Simulation summary

* amorphous InGaZnO4 (cooled at 270 K/ps), hydroxyl's O at interstitial H (charge +1): LAK with a full core hole on r²SCAN geometries (remark: such values missed their lab check; a learned potential made the glass; some sites include a lasting rearrangement of the glass) mean O K-edge absorption centroid energy of the 3 O atoms bonded to 1 In and 1 Ga (window 528–548 eV, broadening 1 eV, energy scale calibrated to the measured peak of ZnO) 539.48 eV, normalized first moment of the O K-edge absorption spectrum over 528–548 eV (1 eV broadening, calibrated to the measured ZnO peak, 3-site average for O bound to 1 In, 1 Ga and 1 Zn) 539.51 eV, shift in the O K-edge absorption threshold from that of the same atom with no defect, average of 16 sites 2.02 eV, edge-onset shift ΔE in the O K-edge absorption spectrum versus the same atom in the defect-free host, lowest of 16 sites 1.51 eV, O K-edge absorption onset shift relative to the same atom without the defect, maximum over 16 sites 2.69 eV, 1σ spread in the O K-edge onset shift across 16 sites 0.36 eV
* monoclinic HfO2, silicon substitutional on hafnium, charge +1, spin 1/2, about C1 symmetry, nucleus: O with 3 Hf at 2.04 to 2.14 Å, 2.71 Å from the atom with the most spin: HSE06 N_p↑ − N_p↓ in the atom's PAW sphere 0.026 electrons
* H/Si(100)-(2×1) (1 ML, one H per dimer atom), C atom (in C2H6Ga; bonded to 3 H and Ga; one of 2 alike) of reacted GaMe3 (split into C2H6Ga (on Si) and CH3 (on Si)), coverage 0.85 × 10¹⁴ cm⁻²: PBEsol ΔSCF on r²SCAN+rVV10 geometries (remark: not checked against measurements; other products may be lower) C 1s core-electron binding energy shift (ΔCEBE) from C attached to 3 H and one Ga in gaseous Me3Ga -1.04 eV
* TiN(111), with a full layer of F in the places of the next N, reaction F* + aniline → NHPh* + HF, 0.93 nm² cell, gas at 10 Pa: transition-state theory on r²SCAN+rVV10 (remark: not checked against measurements) E_a,des of the gaseous product at 250 °C (Arrhenius) 0.19 eV, log10 of the attempt frequency for desorption of the volatile product in s⁻¹ at 250 °C 14.2, base-10 logarithm of the product desorption rate constant in s⁻¹ at 250 °C 12.4
* methylated amorphous SiO2 (a model of SiOCH), with 2.8 Si-CH3 and 1.4 OH per nm², tricarbonyl(trimethylenemethane)ruthenium adsorbed on a full inhibitor layer of butyltrihydroxysilane (bound by Si(nBu)(OH)3 → SiC4H11O3* + H*; 2.8 per nm²), 1.45 nm² cell: r²SCAN+rVV10 (remark: not checked against measurements; one patch of a glass that a learned potential made; the slab may have a lower form) energy change on adsorption of the intact molecule (negative if bound) -0.62 eV
* HI adsorbed on amorphous Al2O3 with 7.2 OH per nm², coverage 0.90 per nm², intact: rev-vdW-DF2//r²SCAN+rVV10 (remark: not checked against measurements; one small patch, and a learned potential made the glass; the surface is metastable, as it has a lower form; at best metastable, as a reacted form is lower in r2SCAN+rVV10) adsorption energy E_ads (negative = exothermic) -0.42 eV
* H-covered Cu(111) at a coverage of 27.3 H atoms/nm², starting from the clean surface, removal of one surface atom as Cu(g), 0.66 nm² slab cell: RPBE//r²SCAN+rVV10 (remark: not checked against measurements; a rebuilt layer, which a real surface needn't reach; an upper bound) E_rem, lowest value among the sites found, any ligands sourced from the surface 3.42 eV
* wurtzite AlN (P63mc), arsenic substitutional on nitrogen, charge +2, spin 1, about Cs symmetry, nucleus: Al with 3 N at 1.83 to 1.85 Å and 1 As at 2.37 Å, 2.37 Å from the atom with the most spin, mean of 2 alike: HSE06 ²⁷Al C_Q 17.6 MHz, quadrupole asymmetry parameter 0.22, net spin within the atom's Voronoi cell 0.075 electrons, PAW-sphere s spin population of the atom -0.001 electrons, N_p↑ − N_p↓ in the atom's PAW sphere 0.018 electrons, d-projected spin magnetization within the atom's PAW sphere 0.014 electrons
* bare Ru(0001), reaction Ru(chd)(CO)3 → C9H7O3Ru* + H* (by C-H scission; Ru(chd)(CO)3 = tricarbonyl(1,3-cyclohexadiene)ruthenium) at a full inhibitor layer of butanethiol (bound by BuSH → C4H9S* + ½ H2; 5.7 per nm²), 1.57 nm² cell: r²SCAN+rVV10 (remark: not checked against measurements; from a constrained structure, not a true saddle) apparent activation energy relative to the separated reactants 5.21 eV, E_TS − E_IS, with the adsorbed state as initial state (IS) 5.68 eV, ΔE_TS = E_TS(with inhibitor) − E_TS(without inhibitor), best site on each surface 8.19 eV
* stack of SiO2 on relaxed Si0.75Ge0.25(001), at interface 1: TASK (remark: one small model of the interface; the alloy is an ordered stand-in; the same calculation in HSE06 missed its lab check) height of the Si0.75Ge0.25 valence band maximum above that of amorphous SiO2 3.94 eV, height of the amorphous SiO2 conduction band edge above that of Si0.75Ge0.25 3.62 eV
* gaseous TiCl(NH3)⁺, triplet, cation of: amminechlorotitanium: r²SCAN-D4//ωB97X-D3(BJ) (remark: the singlet is spin-contaminated, so the true gap is probably about twice this) singlet–triplet electronic energy gap (E_S − E_T) 0.45 eV
* RuCl4* + AlCl3* → AlCl4* + RuCl3* on RuAl(100) (Al termination): harmonic transition-state theory on r²SCAN+rVV10//rev-vdW-DF2 (remark: the same calculation in rev-vdW-DF2 missed its lab check on barriers; close to its periodic image, so may depend on the cell's size) base-10 logarithm of the per-site forward rate constant in s⁻¹ at 200 °C and unit coverages 0.1, base-10 logarithm of the per-site forward rate constant in s⁻¹ at 300 °C and unit coverages 2.3, base-10 logarithm of the per-site forward rate constant in s⁻¹ at 400 °C and unit coverages 3.8
* CaAuIn2 (Cmcm), r2SCAN-optimized geometry with lattice parameters a < c < b: LAK G/A (ballistic) across (111) 0.391 ×10¹⁵ S/m²
* Y2B3C2 (Cmmm), r2SCAN structure, axes a < c < b: r²SCAN with spin–orbit coupling + Boltzmann transport with a constant mean free path (remark: the same calculation in r2SCAN missed its lab check; a component's sign depends on the scattering that is assumed) ordinary low-field Hall coefficient R_H for B ∥ a at 295 K (negative for electrons) -0.467 ×10⁻¹⁰ m³/C, ordinary R_H at 295 K (H ∥ b, low-field limit, negative if electron-like) -1.49 ×10⁻¹⁰ m³/C, 295 K low-field ordinary Hall coefficient (B along c, electrons negative, holes positive) 2.52 ×10⁻¹⁰ m³/C, orientationally averaged weak-field ordinary Hall coefficient at 295 K 0.188 ×10⁻¹⁰ m³/C
* Te substituting for Se in free-standing monolayer InSe: rev-vdW-DF2 favored charge state with the Fermi energy at the gap centre 0.00 e
* splitting of chemisorbed or physisorbed CHCHCHCH into CHCHCH* + CH* on aluminum-terminated θ-CuAl2(001): rev-vdW-DF2 carbon–carbon distance in the transition structure (bond being broken) 2.08 Å, absolute value of the transition-state imaginary frequency, frozen slab 405 cm-1, Q_ads^TS (Bader, net) -3.33 e, zero-point energy correction to the forward activation energy -0.08 eV
* Si36O75H6 model of amorphous SiO2 with a 1:6 OH-to-Si ratio, reaction Si-O + NH3 → Si-NH2 + H-O of one molecule with one Si-O bond, single typical site: bond length 1.61 Å, Si under attack with 4 O neighbors, departing O with 2 Si neighbors and a bond angle of 156°: r²SCAN+rVV10 (remark: this method missed its lab check on reaction energies; the glass is a bond-switching model) net reaction energy E_rxn (reference: molecule in vacuum and empty glass matrix, negative values favorable) 1.03 eV
* Zn-doped tetragonal (P42/nmc) Hf0.5Zr0.5O2 with Zn on 9.38% of cation sites and compensating vacancies on 4.69% of O sites, stress-free, Zr15Hf14Zn3O61 SQS supercell, one configuration: r2SCAN (remark: the same calculation in r2SCAN+rVV10 missed its lab check; the tetragonal cell is distorted, and is tetragonal only on average) relative energy with respect to the ferroelectric Pca2_1 phase -35.5 meV per formula unit
* adsorbate-free Mo(110), surface Mo atom (bonded to 10 Mo, and to O of the adsorbate; level with the adsorbate-free surface's top heavy atom; one of 2 alike) beside intact adsorbed acetone, coverage 0.89 × 10¹⁴ cm⁻²: RPBE ΔSCF on r²SCAN+rVV10 geometries Mo 3d5/2 binding energy (referenced to the Fermi level, calibrated to one measured line) 227.82 eV, Mo 3d5/2 binding energy shift relative to the substrate peak -0.08 eV
* the reactant complex of the gas-phase oxidative addition Ir(MeCp) + H2O → IrH(MeCp)(OH), triplet: r²SCAN-D4//ωB97X-D3(BJ) (remark: not checked against measurements; strong spin-orbit coupling is left out) ΔH_298 with respect to the isolated reactants -90.1 kJ/mol
* NbN (Fm-3m), under [111] uniaxial tensile stress: PBEsol (remark: in r2SCAN the structure is unstable, or nearly so, even before it's strained) σ_true at 42.5% tensile strain 97.5 GPa, σ_true at 45% tensile strain 100.0 GPa, σ_true at 47.5% tensile strain 101.5 GPa, σ_true at 50% tensile strain 102.2 GPa, σ_true at 52.5% tensile strain 102.3 GPa, σ_true at 55% tensile strain 101.8 GPa
* non-crystalline In2O3, O atom (bonded to 3 In; 2.81 Å from the defect) at interstitial H (charge -1; as a hydroxyl; nearest metals In at 2.6 Å, In at 2.7 Å, In at 3.0 Å, In at 3.1 Å and In at 3.2 Å): r2SCAN (remark: such values missed their lab check; a learned potential made the glass; it may ionize in a larger cell; metals trap two of the electrons, and in HSE06 such forms are almost never as stable as charge +1; includes a lasting rearrangement of the glass) ¹⁷O quadrupolar coupling constant C_Q 5.31 MHz, η (EFG) 0.46
* Rh(C2H4)F5(ads) → RhF5(ads) + C2H4(ads) on Rh(111): optB88-vdW//rev-vdW-DF2 (remark: the same calculation in rev-vdW-DF2 missed its lab check) forward barrier E_a,fwd, referenced to the adsorbed reactant 1.41 eV
* TMA adsorbed on Cl-terminated Ge(111) with one Cl per outermost Ge atom, molecularly adsorbed at 0.80 per nm²: RPBE-D3//r²SCAN+rVV10 (remark: not checked against measurements) E_ad with ½ E(Al2Me6) as the gas-phase reference 0.07 eV